Computed values

Formula & Symmetry & measured & Functional & Remark & Result \\
\hline
triclinic Dy$_5$Mo(BO$_3$)$_6$ & P$\bar{1}$ & - & DFT (r2SCAN) & 4f moments left out; the magnetic order is undecided & max. atomic moment 1.79 μB; volume magnetization μ$_{0M}$ 0.10 T; magnetic energy difference ΔE = E$_{other}$ − E$_{FM}$ (lowest-energy other order) -0.2 meV per magnetic atom \\
cubic TiCoGe & F$\bar{4}$3m & - & DFT (r2SCAN) & the magnetic order is undecided & max. atomic moment 0.46 μB; volume magnetization μ$_{0M}$ 0.26 T; unsigned degree of spin polarisation at E$_F$ 89 %; magnetic energy difference ΔE = E$_{other}$ − E$_{FM}$ (lowest-energy other order) 2 meV per magnetic atom \\
hexagonal osmium trichloride (OsCl$_3$) & P6$_3$/mcm & - & r2SCAN+D3 & the magnetic order is undecided & max. atomic moment 0.11 μB; volume magnetization μ$_{0M}$ 0.03 T; unsigned degree of spin polarisation at E$_F$ 37 %; magnetic energy difference ΔE = E$_{other}$ − E$_{FM}$ (lowest-energy other order) 2 meV per magnetic atom \\
monoclinic Co$_3$Rh & C2/m & - & DFT (r2SCAN) & - & max. atomic moment 2.14 μB; volume magnetization μ$_{0M}$ 1.65 T; unsigned degree of spin polarisation at E$_F$ 60 %; magnetic energy difference ΔE = E$_{other}$ − E$_{FM}$ (lowest-energy other order) 67 meV per magnetic atom \\
triclinic copper(II) selenate (CuSeO$_4$) & P$\bar{1}$ & CuSeO4 (Pnma): ordered moment = 0.9 μB (for Cu, 7.2 K) & r2SCAN+U+rVV10 & - & max. atomic moment 0.74 μB; volume magnetization μ$_{0M}$ 0.00 T; magnetic energy difference ΔE = E$_{other}$ − E$_{FM}$ (lowest-energy other order) -13 meV per magnetic atom \\
Fe2Pd5 & C2/c & - & DFT (r2SCAN) & - & max. atomic moment 3.48 μB; volume magnetization μ$_{0M}$ 0.96 T; unsigned degree of spin polarisation at E$_F$ 66 %; magnetic energy difference ΔE = E$_{other}$ − E$_{FM}$ (lowest-energy other order) 47 meV per magnetic atom \\
hexagonal Ni$_4$Cu$_7$Zn & P6$_3$ & - & DFT (r2SCAN) & the magnetic order is undecided & max. atomic moment 0.42 μB; volume magnetization μ$_{0M}$ 0.10 T; unsigned degree of spin polarisation at E$_F$ 23 %; magnetic energy difference ΔE = E$_{other}$ − E$_{FM}$ (lowest-energy other order) 1 meV per magnetic atom \\
Sc6Ni2Pd5Al16 & I4/mmm & - & DFT (r2SCAN) & the magnetic order is undecided & max. atomic moment 0.25 μB; volume magnetization μ$_{0M}$ 0.07 T; unsigned degree of spin polarisation at E$_F$ 12 %; magnetic energy difference ΔE = E$_{other}$ − E$_{FM}$ (lowest-energy other order) 0.0 meV per magnetic atom \\
tetragonal Zr$_2$Se & P4/nmm & - & r2SCAN+rVV10 & the magnetic order is undecided & max. atomic moment 0.24 μB; volume magnetization μ$_{0M}$ 0.07 T; unsigned degree of spin polarisation at E$_F$ 38 %; magnetic energy difference ΔE = E$_{other}$ − E$_{FM}$ (lowest-energy other order) 0.0 meV per magnetic atom \\
tetragonal Zr$_2$TiTe$_2$ & I4/mmm & - & r2SCAN+rVV10 & - & max. atomic moment 1.30 μB; volume magnetization μ$_{0M}$ 0.00 T; unsigned degree of spin polarisation at E$_F$ 0.00 %; magnetic energy difference ΔE = E$_{other}$ − E$_{FM}$ (lowest-energy other order) -149 meV per magnetic atom \\
hexagonal Cr$_2$C$_6$SbTe$_2$ & P$\bar{6}$m2 & - & SCAN & - & max. atomic moment 3.29 μB; volume magnetization μ$_{0M}$ 0.00 T; unsigned degree of spin polarisation at E$_F$ 0.00 %; magnetic energy difference ΔE = E$_{other}$ − E$_{FM}$ (lowest-energy other order) -128 meV per magnetic atom \\
orthorhombic ZnPt$_2$Ru$_3$O$_{12}$ & Cmm2 & - & DFT (r2SCAN) & - & max. atomic moment 1.04 μB; volume magnetization μ$_{0M}$ 0.07 T; unsigned degree of spin polarisation at E$_F$ 49 % \\